{"compound": "Mg₂ScCd", "space_group": "I4/mmm", "method": "r2SCAN", "D_calc [g/cc]": 3.926, "average nearest-neighbor distance [Å]": 3.019, "lattice constant a [Å]": 5.004, "unit-cell parameter c [Å]": 13.92, "⟨dNN⟩ (Cd site, 8-fold coordination) [Å]": 3.001}
{"compound": "HfTi3MoC5", "space_group": "R3m", "method": "r2SCAN", "D_calc [g/cc]": 7.458, "average nearest-neighbor distance [Å]": 2.190, "lattice constant a [Å]": 3.109, "unit-cell parameter c [Å]": 38.16, "⟨dNN⟩ (Mo site, 6-fold coordination) [Å]": 2.187}
{"compound": "Ir₂Co₂PdAl₅", "space_group": "C2/m", "method": "PBEsol", "D_calc [g/cc]": 9.606, "average nearest-neighbor distance [Å]": 2.511, "lattice constant a [Å]": 12.47, "lattice parameter b [Å]": 4.178, "unit-cell parameter c [Å]": 5.127, "cell angle beta (conventional cell) [degrees]": 105.8}
{"compound": "ruthenium(IV) sulfide", "space_group": "P3̄m1", "method": "r²SCAN+D3(BJ)", "D_calc [g/cc]": 5.506, "average nearest-neighbor distance [Å]": 2.357, "lattice constant a [Å]": 3.398, "unit-cell parameter c [Å]": 4.981, "closest interatomic contact involving ruthenium [Å]": 2.357, "experimental value": "RuS2 (C2 type, Pa-3): density 6.14 g/cm³"}